Computed values

Formula & Space group & Case & Theory & Remark & Result \\
\hline
InGaZnO4 & P2/m & Sn on Ga's site next to a vacancy of Ga, Ga and Zn ordered in rows, charge -1, spin 1/2, about C1 symmetry, nucleus: In with 6 O at 2.09 to 2.25 Å, 4.81 Å from the atom with the most spin & HSE06 & this charge is never the stable one & C$_Q$(¹¹⁵In) 198 MHz; η$_{EFG}$ 0.60; spin-up minus spin-down electron count in the atom's Voronoi cell 0.000 electrons \\
cubic In$_2$O$_3$ & - & O–O defect pair (O$_\text{i}$–O$_\text{i}$), charge +1, spin 1/2, about C1 symmetry, nucleus: In with 6 O at 2.09 to 2.23 Å, 2.2 Å from the atom with the most spin & DD-PBE0 on HSE06 geometries & - & C$_Q$(¹¹⁵In) 221 MHz; spin-up minus spin-down electron count in the atom's Voronoi cell -0.002 electrons \\